Computed values

We ran r²SCAN on Cu2ZnSiTe2S2 (space group C2) and found that its ΔH_f is -0.39 eV atom⁻¹.
When Y3Ru (space group Pnma) is calculated with GGA-PBEsol, the ΔH_f is -0.28 eV atom⁻¹.
When Ni2V4O9 (space group Cc) is calculated with r2SCAN+U, the ΔH_f is -2.15 eV atom⁻¹.
We ran r²SCAN on Y2CuAu (space group P21/m) and found that its ΔH_f is -0.60 eV atom⁻¹.